Calculated properties

Task: estimate the r²SCAN result for Co2Zr2Mg [P4/mbm] (remark: With all its spins parallel, the crystal lies 36 meV per spin above this order in r2SCAN, which is far more than in the model. So its spins don't follow the model, and none of these values can be relied on).
Answer: Néel temperature 309 K, magnetic transition temperature (MFA) 393 K, asymptotic Curie temperature 348 K, magnon band width 222 meV, maximum magnon velocity 22 km s⁻¹ and lowest spin-wave speed c_min 14 km s⁻¹

Task: estimate the r2SCAN+U shifted to the HSE06 gap result for CsNaFe9P6O24F2 [P-1].
Answer: static refractive index n(0) 1.71, optical dielectric constant 2.93, n(589 nm) 1.73, Δn(λ → ∞) 0.013, refractive-index anisotropy at 589 nm 0.014 and Abbe value 49

Q: What does r²SCAN give for Ag7Zn5 [C2/m]?
A: The 400–700 nm absorption cross section per volume of a sphere in water in the small-particle limit is 17 μm²/μm³ and the 700–1350 nm absorption cross section per volume of a sphere in water in the small-particle limit is 1.4 μm²/μm³.

Q: What does r²SCAN give for CuRh2Nb [P4/mmm]?
A: The lightness (L*) is 84, the redness (a*) is -2, the CIELAB yellow-blue coordinate b* is -2 and the CIELAB chroma C* is 2.

Task: estimate the r²SCAN result for Sc3MnCa3Se8 [R-3m].
Answer: Mn quadrupolar coupling constant CQ (absolute value) 2.47 MHz, highest-frequency Mn NQR line 0.740 MHz, Vzz(Sc) 1.20 ×10²¹ V/m², asymmetry parameter η of the Sc EFG tensor 0.07, Sc quadrupolar coupling constant CQ (absolute value) 6.38 MHz and highest-frequency Sc NQR line 1.37 MHz

Task: estimate the HSE06 result for RbTlOsCl6 [C2].
Answer: calculated minimum direct band gap 1.56 eV

Task: estimate the r2SCAN shifted to the HSE06 gap result for ZnCaGe2O6 [C2/c].
Answer: RI at 589 nm (vibration direction 9° from a) 1.74, n (E ∥ b, λ = 589 nm) 1.75 and index of refraction at 589 nm almost perpendicular to the ab-plane 1.78

Q: What does r²SCAN give for inverse Heusler AlCoFe2?
A: The formation energy from the elements is -0.22 eV atom⁻¹.

Q: What does r2SCAN+U give for Pt2CoO6 [P-31m]?
A: The magnetic moment is 0.56 μB per atom.

Task: estimate the r2SCAN+U result for Nb3PuK2O12 [R-3m].
Answer: dNN(Nb–O) 1.95 Å, dNN(Pu–O) 1.99 Å and dNN(K–O) 3.05 Å

Task: estimate the HSE06 result for ZnFeF5·2H2O [Imma].
Answer: calculated Eg 4.74 eV

Q: What does r2SCAN+rVV10 give for C8H8Br4 [P2_1/c]?
A: The formation energy from the elements is 0.01 eV atom⁻¹.